Computed values

## cubic BiKO3 (space group Pn-3)
BEEF-vdW results
density ρ: 5.48 g/cc
E_hull (compound itself excluded from the hull): 26 meV atom⁻¹

## monoclinic BeCu2S2Se2Si (space group Pc)
a search for surface states (r2SCAN) results
theoretical energy depth to which empty surface states extend into the bandgap: 0.00 eV
theoretical extension of filled surface states into the gap from the valence band edge: 0.00 eV
theoretical total extent of surface states into the band gap: 0.00 eV

## monoclinic NaNi3O6 (space group C2/m)
r2SCAN+U+rVV10 results
remark: the magnetic order is undecided
maximum on-site magnetic moment: 0.92 Bohr magnetons
magnetisation μ0M: 0.10 T
energy gain of the FM state over the most stable alternative spin configuration: 0.0 meV per magnetic atom

## monoclinic SSe5 (space group C2)
DFT-HSE06 results
theoretical energy band gap: 2.10 eV

## orthorhombic B2C4Hf3Sc2 (space group Cmcm)
DFT-r2SCAN results
elastic shear modulus: 113 GPa
elastic modulus (E): 283 GPa

## trigonal CHfSZr (space group P-3m1)
DFT-r2SCAN results
bulk modulus B0: 178 GPa

## trigonal Cl2NiSiY2 (space group P3m1), neutral missing Cl atom (VCl), in the chlorine-rich limit
r2SCAN+rVV10 results
E_f: 4.44 eV

## orthorhombic LaN5NbTi3 (space group Pmmn)
DFT-PBEsol results
magnetic moment: 0.00 Bohr magnetons per atom

## (112)-oriented monoclinic ordered HgIn2SnSe0.5S5.5 surface (space group C2/m)
r2SCAN+rVV10 results
γ_surf: 0.45 J/m2

## Sn2O2I (space group I4/mmm)
r2SCAN+rVV10 results
elastic shear modulus: 31 GPa
elastic modulus (E): 79 GPa

## trigonal As3Sb3Se6Te2W4 (space group P3)
r2SCAN+rVV10 results
cell volume per atom: 26.1 Å³/atom

## rhombohedral BCd3NO3 (space group R3m)
DFT-r2SCAN results
density ρ: 6.78 g/cc
E_hull (compound itself excluded from the hull): 152 meV atom⁻¹
energy of cohesion: 4.01 eV per atom

## rhombohedral CrFeIn2O6 (space group R3)
DFT-HSE06 results
theoretical energy band gap: 3.41 eV

## hexagonal Cu3Pd12Sn4 (space group P6_3/m)
DFT-r2SCAN results
cell volume per atom: 15.4 Å³/atom

## monoclinic O5SeU (space group C2/c)
r2SCAN+D4 results
magnetic moment: 0.00 Bohr magnetons per atom

## (0001)-oriented trigonal O4Tl2W surface (space group P-3m1)
DFT-r2SCAN results
γ_surf: 0.09 J/m2

## cubic OSr27Te26 (space group Fm-3m), without spin polarization
DFT-r2SCAN results
density ρ: 4.75 g/cc
energy of cohesion: 4.08 eV per atom

## tetragonal BaCsIn2Ru8Sn5Ta3 (space group P-4m2)
r2SCAN+rVV10 results
formation energy from the elements: -0.34 eV per atom

## trigonal Ga8Sb3Se8 (space group P-3)
r2SCAN+D4 results
magnetic moment: 0.00 Bohr magnetons per atom

## (104)-oriented tetragonal La2MgO2Se2 surface (space group P4_2/nmc)
r2SCAN+rVV10 results
γ_surf: 0.84 J/m2

## triclinic KLi2O24Si8Ti4 (space group P-1)
DFT-r2SCAN results
cell volume per atom: 12.0 Å³/atom

## tetragonal C41Si39 (space group P-4), element: C
DFT-r2SCAN results
average screening-induced shift of the carbon 1s level: -0.17 eV

## LiF (space group Fm-3m)
DFT-HSE06 results
theoretical Eg (direct): 11.67 eV
lab value: band gap = 13.6 eV (NaCl structure)

## monoclinic C2Hf3N3Ti3 (space group P2_1/m)
DFT-r2SCAN results
cell volume per atom: 11.9 Å³/atom